Calculated properties

When reacted acetic acid (split into C2H3O2 (on Si) and H (on O)) on SiO2 (amorphous, dried, strained and exposed Si, free OH: 1.4/nm²) (coverage 0.69 per nm²) is calculated with r2SCAN on r2SCAN+rVV10 geometries (remark: one small patch, and a learned potential made the glass; the surface is metastable, as it has a lower form; other products may be lower), the E_vac(with adsorbate) − E_vac(without adsorbate) is -0.50 eV.
We ran r2SCAN on r2SCAN+rVV10 geometries on intact adsorbed MeOH on hydroxylated monoclinic HfO2 (-111) facet with 2.3 terminal OH and 2.3 μ-OH groups per nm² (coverage 0.76 per nm²) and found that its E_vac(with adsorbate) − E_vac(without adsorbate) is -0.35 eV.